- hexagonal TbInO$_{3}$ in #185: DFT-r2SCAN averaged Tb self-IFC 218 N/m, averaged In self-IFC 296 N/m, averaged O self-IFC 178 N/m
- Mg2VO3 in Immm: r2SCAN+U averaged Mg self-IFC 178 N/m, averaged V self-IFC 265 N/m, averaged O self-IFC 197 N/m
- PbFCl-type NdSeF: DFT-r2SCAN averaged Nd self-IFC 141 N/m, averaged Se self-IFC 111 N/m, averaged F self-IFC 73 N/m
- monoclinic NbS$_{2}$Cl$_{2}$ in #12: r2SCAN+rVV10 averaged Nb self-IFC 362 N/m, averaged S self-IFC 211 N/m, averaged Cl self-IFC 95 N/m
- Li4Sr3Ge2N6 in C2/m: DFT-r2SCAN averaged Li self-IFC 80 N/m, averaged Sr self-IFC 103 N/m, averaged Ge self-IFC 403 N/m, averaged N self-IFC 189 N/m
- monoclinic BiMn$_{3}$(BO$_{3}$)$_{4}$ in #5: r2SCAN+U averaged Bi self-IFC 163 N/m, averaged Mn self-IFC 322 N/m, averaged B self-IFC 592 N/m, averaged O self-IFC 327 N/m
- cubic TiRhAs in #216: DFT-r2SCAN averaged Ti self-IFC 178 N/m, averaged Rh self-IFC 206 N/m, averaged As self-IFC 173 N/m
- AgAlTeSe in I212121: r2SCAN+rVV10 averaged Ag self-IFC 48 N/m, averaged Al self-IFC 153 N/m, averaged Te self-IFC 131 N/m, averaged Se self-IFC 126 N/m
- LuCuO2 in P63/mmc: DFT-r2SCAN averaged Lu self-IFC 227 N/m, averaged Cu self-IFC 178 N/m, averaged O self-IFC 211 N/m
- orthorhombic BiMnSe$_{2}$Br in #62: r2SCAN+rVV10 averaged Bi self-IFC 100 N/m, averaged Mn self-IFC 63 N/m, averaged Se self-IFC 99 N/m, averaged Br self-IFC 49 N/m
- pyrite-type PdAs$_{2}$: DFT-r2SCAN averaged Pd self-IFC 207 N/m, averaged As self-IFC 174 N/m
- tetragonal Cs$_{2}$V$_{4}$O$_{9}$ in #84: r2SCAN+U averaged Cs self-IFC 29 N/m, averaged V self-IFC 570 N/m, averaged O self-IFC 245 N/m
- monoclinic NaTlAc$_{2}$Te$_{4}$ in #10: r2SCAN+rVV10 averaged Na self-IFC 13 N/m, averaged Tl self-IFC 30 N/m, averaged Ac self-IFC 94 N/m, averaged Te self-IFC 61 N/m
- orthorhombic Ba(BrO$_{3}$)$_{2}$ in #43: DFT-r2SCAN averaged Ba self-IFC 87 N/m, averaged Br self-IFC 655 N/m, averaged O self-IFC 221 N/m
- tetragonal LaCuAl$_{3}$ in #107: DFT-r2SCAN averaged La self-IFC 114 N/m, averaged Cu self-IFC 107 N/m, averaged Al self-IFC 104 N/m
- monoclinic PdSeO$_{4}$ in #15: DFT-r2SCAN averaged Pd self-IFC 330 N/m, averaged Se self-IFC 818 N/m, averaged O self-IFC 257 N/m
- GeS in P3m1: r2SCAN+rVV10 averaged Ge self-IFC 118 N/m, averaged S self-IFC 126 N/m
- monoclinic Tl$_{2}$PaBr$_{6}$ in #14: r2SCAN+rVV10 averaged Tl self-IFC 21 N/m, averaged Pa self-IFC 210 N/m, averaged Br self-IFC 53 N/m
- monoclinic ZnInVF$_{6}$ in #5: r2SCAN+U averaged Zn self-IFC 172 N/m, averaged In self-IFC 23 N/m, averaged V self-IFC 387 N/m, averaged F self-IFC 103 N/m
- TlPb2Cl5 in P21/c: r2SCAN+rVV10 averaged Tl self-IFC 23 N/m, averaged Pb self-IFC 59 N/m, averaged Cl self-IFC 43 N/m
- monoclinic Cu$_{2}$SiTe$_{3}$ in #9: r2SCAN+rVV10 averaged Cu self-IFC 76 N/m, averaged Si self-IFC 161 N/m, averaged Te self-IFC 137 N/m
- K3YF6 in P21/c: DFT-r2SCAN averaged K self-IFC 46 N/m, averaged Y self-IFC 303 N/m, averaged F self-IFC 75 N/m
- wurtzite BP: DFT-r2SCAN averaged B self-IFC 316 N/m, averaged P self-IFC 368 N/m
- rhombohedral ZnSnAs$_{2}$ in #160: r2SCAN+rVV10 averaged Zn self-IFC 103 N/m, averaged Sn self-IFC 162 N/m, averaged As self-IFC 148 N/m